| Crystal | Symmetry | System | Method | Remark | Calculated direct gap E$_g$,dir [eV] |
|---|---|---|---|---|---|
| AgCuCdSnSeS$_3$ | P1, triclinic | biaxially strained by -1.5% in the (010) plane | DFT-PBEsol | doubtful: the gap is so narrow that the bands may be crossed or inverted | 0.069 |